First-principles data

Compound; System; Functional; Remark; Heat of solution at saturation [eV]; Change of volume [Å³ per solute atom]
Heusler Co₂MnSi; dilute P solute; DFT (r2SCAN); it replaces Si; 0.37; -0.2